DFT results

Crystal  Symmetry  Functional  Result
GaSiPS  P3m1  r²SCAN+rVV10  hole effective mass in the ab plane 2.3 m0; m*$_{h}$,∥c 0.18 m0
Zn3PI2Br  Pm  HSE06 hybrid DFT  calculated energy gap 2.75 eV
LiMg$_{2}$RuH$_{7}$  P6$_{3}$/mmc  HSE06 hybrid DFT  calculated energy gap 4.55 eV
ScHf3Zn8  P3m1  r2SCAN meta-GGA  net magnetization 0.31 μB/atom
NiPt2Cu  P4/mmm  r2SCAN meta-GGA  lightness (L*) 85; CIELAB a* 0.00; CIELAB b* (+ yellow, − blue) 4; chroma in the CIE L*a*b* colour space 4
Pd$_{2}$CuAl$_{3}$  P$\bar{3}$m1  r2SCAN meta-GGA  width of the hyperbolic region 0.00 eV; mean imaginary part of the interband dielectric function from 800 to 2500 nm 23
Pd$_{5}$TeSe$_{12}$  C2/m  r²SCAN+rVV10  worst-axis ρ$_{0λ}$ 135 ×10⁻¹⁶ Ω m²
SnGeCl$_{4}$  C2/m  r²SCAN+rVV10  hole effective mass at 5° from the c axis 1.5 m0; hole effective mass along the b axis 1.9 m0; valence-band hole effective mass at an angle of 5° to the reciprocal axis a* 3.6 m0